{"formula": "MgO", "case": "Ti(Mg)–H(i) pair, charge +1, C3v symmetry", "xc": "r²SCAN", "bond length r(H–Ti) in the defect centre [Å]": 1.558, "total spin magnetic moment [μB]": 0}